{"compound": "Zn_Si near the a-SiO2/a-InGaZnO4 interface", "system": "5.7 Å deep in the a-SiO2 layer measured from interface 2, bonded to 4 O", "method": "r2SCAN", "remark": "one site in one model; a metastable level in HSE06; involves a charge at which the stack's own anions bond to each other; the same calculation in HSE06 missed its lab check", "ε(0/-1) − E_VBM, a-InGaZnO4 [eV]": 0.85}